First-principles data

Crystal  Case  Method  Remark  Offset of the solid's Fermi-referenced Hf 4f binding energy from the vacuum-referenced Hf 4f ionization energy of gaseous HfF4 [eV]
TiN(001)/m-HfO2(010)/TiN(001) stack  Hf atom (bonded to 6 O at 1.98 to 2.40 Å and 1 N at 2.51 Å; 3.7 Å from the defect's centre; 2.7 Å into the monoclinic HfO2(010) from the electrode's outer plane) at Ti on Hf's site (3.3 Å into the monoclinic HfO2(010) from the electrode's outer plane) in a stack  r2SCAN ΔSCF  atoms' shifts narrowly missed their lab check; one small model of the interface; the stack has a lower, rebuilt form; includes a wider rearrangement of the stack; a final state screened by an electron from the metal, up to 1 eV under the poorly screened one; the oxide's binding energies are probably too high  -7.96
monoclinic HfO2(010) between Pt(111) electrodes  Hf atom (bonded to 6 O at 1.99 to 2.28 Å; 3.2 Å into the monoclinic HfO2(010) from the electrode's outer plane) in a stack  r2SCAN ΔSCF  atoms' shifts narrowly missed their lab check; one small model of the interface; the oxide's binding energies are probably too high  -9.69
metal-insulator-metal stack (amorphous HfO2, TaN(001) electrodes, O excess of 4.8 atoms/nm²)  Hf atom (bonded to 7 O at 2.02 to 2.49 Å; 2.4 Å from the defect's centre; 3.0 Å into the amorphous HfO2 from the electrode's outer plane) at an O vacancy (2.0 Å into the amorphous HfO2 from the electrode's outer plane) in a stack  LAK ΔSCF on r2SCAN geometries  atoms' shifts narrowly missed their lab check; one small model of the interface; the stack has a lower, rebuilt form; includes a wider rearrangement of the stack; atoms move off their sites; a lower structure may be missing; a final state screened by an electron from the metal, up to 1 eV under the poorly screened one; the oxide's binding energies are probably too high  -8.04